Simulation summary

HSE06-D3(BJ)//r2SCAN+rVV10 gives a neutral Si atom on P's site in bare InP(110) (in-plane supercell area 1.47 nm²) (remark: r2SCAN+rVV10 missed its lab check; its electronic state is in doubt) an E(top layer) − E(layer 6) of -0.72 eV, an E(layer 2) − E(layer 6) of -0.25 eV, a total-energy difference E_3rd layer − E_6th layer of -0.17 eV and an E_seg, 6th → 4th layer (negative if favorable) of -0.05 eV.
HSE06-D3(BJ)//r2SCAN+rVV10 predicts that a neutral B atom on Ga's site in bare GaSb(110) (in-plane supercell area 1.58 nm²) (remark: r2SCAN+rVV10 missed its lab check) has an E(top layer) − E(layer 6) of 0.06 eV, an E(layer 2) − E(layer 6) of -0.12 eV, a total-energy difference E_3rd layer − E_6th layer of -0.07 eV and an E_seg, 6th → 4th layer (negative if favorable) of -0.02 eV.
RPBE//r2SCAN+rVV10 gives a neutral Sb atom on As's site in bare AlAs(110) (in-plane supercell area 1.36 nm²) (remark: r2SCAN+rVV10 missed its lab check) an E(top layer) − E(layer 6) of -0.46 eV, an E(layer 2) − E(layer 6) of -0.07 eV, a total-energy difference E_3rd layer − E_6th layer of -0.10 eV and an E_seg, 6th → 4th layer (negative if favorable) of -0.01 eV.
RPBE//r2SCAN+rVV10 gives a neutral N atom on Sb's site in bare GaSb(110) (in-plane supercell area 1.58 nm²) (remark: r2SCAN+rVV10 missed its lab check) an E(top layer) − E(layer 6) of -0.54 eV, an E(layer 2) − E(layer 6) of -0.46 eV, a total-energy difference E_3rd layer − E_6th layer of 0.09 eV and an E_seg, 6th → 4th layer (negative if favorable) of -0.09 eV.
HSE06-D3(BJ)//r2SCAN+rVV10 gives a neutral S atom on Ge's site in chlorine-passivated germanium (110) surface (in-plane supercell area 1.36 nm²) (remark: r2SCAN+rVV10 missed its lab check; includes the strain of a crowded layer) an E(top layer) − E(layer 6) of -0.68 eV, a total-energy difference E_3rd layer − E_6th layer of -0.43 eV and a segregation energy from layer 6 to the outermost layer, with the receiving site's Cl lost to the gas phase as ½ Cl2 (negative values favour segregation) of -0.52 eV.
RPBE//r2SCAN+rVV10 predicts that a neutral As atom on Ge's site in Cl-covered Ge(110) (1.36 nm² cell) (remark: r2SCAN+rVV10 missed its lab check; includes the strain of a crowded layer) has an E(top layer) − E(layer 6) of -0.20 eV, an E(layer 2) − E(layer 6) of -0.15 eV, an E_seg, 6th → 4th layer (negative if favorable) of -0.08 eV and a segregation energy from layer 6 to the outermost layer, with the receiving site's Cl lost to the gas phase as ½ Cl2 (negative values favour segregation) of -0.55 eV.
RPBE//r2SCAN+rVV10 gives a neutral S atom on Sb's site in bare InSb(110) (in-plane supercell area 1.80 nm²) (remark: r2SCAN+rVV10 missed its lab check) an E(top layer) − E(layer 6) of -0.41 eV, an E(layer 2) − E(layer 6) of -0.16 eV, a total-energy difference E_3rd layer − E_6th layer of 0.06 eV and an E_seg, 6th → 4th layer (negative if favorable) of -0.05 eV.